beryllium zinc sulfide (BeZnS2) [Cm], (010) surface plane, 9.0 Å film by HISS → theoretical bandgap 4.3 eV
calcium bismuth fluoride (CaBi2F8), (100)-oriented film, about 8 Å thick (on the ordered crystal's own axes) by HSE → electron affinity χ 3.6 eV
Zr-Bi compound ZrBi [P4/nmm], neutral C interstitial (C_i), 32-atom cell by AM05 → DOS within ~0.4 eV of E_F 0.610 states/eV per atom
matlockite-type BaFCl [P4/nmm], (100) surface plane, 6.5 Å film by r²SCAN → ionization potential 6.0 eV
Ta-V-Rh compound Ta4V3Rh [P4/mmm], W at the Ta position (W_Ta), 1 in 16 by HISS → DOS within ~0.4 eV of E_F 0.766 states/eV per atom
Ir-Co-Al compound Ir2CoAl3 [P4/mmm] by PBEsol+DMFT → largest paramagnetic-state d-shell local moment at long times 0.253 μB, max. d-shell μ_inst 1.346 μB
delta-AuSn [P6_3/mmc], Pd at the Sn position (Pd_Sn), 25% Pd by PBEsol+SOC → DOS within ~0.4 eV of E_F 0.482 states/eV per atom
Ti6N [P-31m], neutral Ti interstitial, 28-atom cell, N-rich by LDA (remark: doubtful: it includes the strain energy of another functional's geometry) → formation enthalpy 2.3 eV
Ga16As11SeSb4 [P1] by r²SCAN → theoretical maximum bandgap in the neighbourhood of the Fermi energy 0.408 eV, theoretical energy gap between occupied and unoccupied states 0.000 eV
ZnSi3O7 [Cc], neutral vacant Zn site (Va_Zn), 44-atom cell by GGA-PBEsol → theoretical maximum bandgap in the neighbourhood of the Fermi energy 4.112 eV, theoretical energy gap between occupied and unoccupied states 0.000 eV
Mg-Pd-Al compound MgPd5Al2 [Fmmm] by GGA-PBEsol → DOS within ~0.4 eV of E_F 0.347 states/eV per atom
CaNbSi2O7 [C2], neutral vacant O site (Va_O) (site 2 of 4), 33-atom cell, from the pure elements by SevenNet-l3i5 (machine-learned potential) → formation enthalpy 5.4 eV
Ta-W-Zn compound Ta5W4Zn, (101)-oriented film, about 13 Å thick ({510} on the underlying cubic axes), with V for the outermost Ta by HISS (remark: doubtful) → work function Φ 3.8 eV
Pd5SnTe2, sheet by r²SCAN → length of lattice vector a 4.054 Å, height difference Δz between the highest and lowest atoms 7.291 Å
BaAgCrTe3 [P21/m] by HSE → theoretical maximum bandgap in the neighbourhood of the Fermi energy 0.452 eV, theoretical energy gap between occupied and unoccupied states 0.452 eV, largest local spin magnetic moment μ_spin 3.508 μB
Cu2GeSe3 [Cmc2_1], (010) surface plane, 10.1 Å film by GGA-PBEsol → γ_surf 0.3 J m⁻²